Simulation summary

Compound & Symmetry & System & Functional & Remark & Surface energy [J/m2] & measured \\
\hline
IrO4Ti & Cmmm & (100) face, 6.4 Å thin film & SevenNet-0 (machine-learned potential) & - & 0.59 & - \\
α-MoSi2 & I4/mmm & (110) surface, 9.0 Å film & vdW-DF-C09 & - & 2.70 & - \\
In2GaP3 & P3m1 & (11-20) surface, 8.1 Å film & GGA-PBEsol & - & 0.67 & - \\
Cu5Pt & Cmmm & (010) face, 21.5 Å thin film & GGA-PBEsol & - & 1.91 & - \\
CoCu & P-6m2 & (11-20) surface, 6.1 Å film & GGA-PBE & doubtful: it includes the strain energy of another functional's geometry & 2.36 & - \\
c-BN & - & (110) face, 5.1 Å thin film & GGA-PBE & - & 2.67 & - \\
W & - & (111) face, 7.4 Å thin film & r²SCAN & doubtful: it includes the strain energy of another functional's geometry & 3.96 & W (Im-3m): mean surface energy 2.9 J/m² \\
D023 ZrAl3 & I4/mmm & (100) surface, 4.0 Å film & EAM (force field) & - & 1.09 & - \\
GaN & R-3m & (11-20) surface, 7.9 Å film & PET-OMat-S (machine-learned potential) & - & 1.40 & - \\
CaCdF4 & Pmmn & (100) surface, 3.9 Å film & GGA-PBE & - & 0.45 & - \\
SiTi & Cmmm & (010) face, 10.5 Å thin film & WC & doubtful: it includes the strain energy of another functional's geometry & 1.41 & - \\
GeSiTi2 & Pmn21 & (100) face, 5.5 Å thin film & rSCAN & doubtful: it includes the strain energy of another functional's geometry & 1.74 & - \\
CoFe2Pt & Pmmm & (110) face, 6.3 Å thin film & rSCAN & doubtful: it includes the strain energy of another functional's geometry & 1.78 & - \\
CoGeNiSi & Pmn21 & (010) face, 16.0 Å thin film & PW91 & doubtful: it includes the strain energy of another functional's geometry & 2.01 & - \\
LaO3Y & P3m1 & (11-20) face, 7.6 Å thin film & PET-OMat-S (machine-learned potential) & - & 0.98 & - \\
rhombohedral Sb & R-3m & (0001) face, 18.4 Å thin film & GGA-PBEsol & - & 0.29 & - \\